When NaAuS (Cmcm) is calculated with HSE06, the calculated minimum direct band gap is 3.25 eV, the ρ_calc is 5.81 g cm⁻³ and the signed distance to the hull of all other phases (positive above) is 24 meV/atom.
When cubic Zn2PtTi (F-43m, cubic) is calculated with linear response in r2SCAN, the electron-phonon mass enhancement parameter λ is 0.44.